Computed values

* iron cobalt lead silicide Fe2Co4PbSi (space group R-3m): PW91 mean density of states in a window of roughly ±0.2 eV centred on E_F 0.623 states/eV per atom, DOS spin polarization near E_F -24.07 %, largest local magnetic moment (spin contribution) 2.708 μ_B
* gallium aluminum nitride Ga5AlN6 (space group Cm), -3.6% [010] uniaxial strain, lateral dimensions fixed: revPBE+D3(BJ) hole eff. mass (directional harmonic avg.) 0.498 m0
* perovskite barium zirconium trisulfide (space group Pnma), -1.5% biaxial strain parallel to (010): PBEsol effective mass of electrons 0.25 m0
* TaRhCo2 intermetallic (space group P4/mmm), -0.75% biaxial strain parallel to (100): PET-OMat-S (machine-learned potential) mean atomic volume 12.9 A^3/atom
* Sc3Al2InN6 (space group P31m): PBEsol softest optical mode frequency at q = 0 (negative if unstable) 145.4 1/cm, direction-averaged optical dielectric constant 6.308, n_∞ (orientational average) 2.511, birefringence (n_e − n_o) 0.038
* scandium cadmium boride Sc3CdB (space group Pm-3m), at 6 GPa: r2SCAN mean density of states in a window of roughly ±0.2 eV centred on E_F 1.313 states/eV per atom
* ordered In0.5Ga0.5N (space group Cm): GFN1-xTB (tight binding) mean atomic volume 14.9 A^3/atom
* WMo2 (space group P-3m1): PBE mean density of states in a window of roughly ±0.2 eV centred on E_F 0.557 states/eV per atom, mean Fermi velocity ⟨v_F⟩ 7.552 10⁵ m/s
* beta-trisilicon tetranitride (space group P6_3/m), (0001)-plane biaxial strain: +1%, cell clamped out of plane: PET-OMat-S (machine-learned potential) E_strained − E_unstrained 3.729 meV atom⁻¹, half-trace of the in-plane stress tensor (compression negative) 5.516 GPa
* barium mercury oxide BaHgO2 (space group R-3m), +2.4% [1-100] uniaxial strain, lateral dimensions fixed: PBE (remark: doubtful) hole eff. mass (directional harmonic avg.) 1.364 m0
* ZrTaN2 (space group P4/mmm): AM05 mean density of states in a window of roughly ±0.2 eV centred on E_F 0.397 states/eV per atom, mean Fermi velocity ⟨v_F⟩ 9.213 10⁵ m/s
* scandium mercury carbide ScHgC2 (space group P4/nmm): PET-OMat-S (machine-learned potential) formation enthalpy 0.31 eV atom⁻¹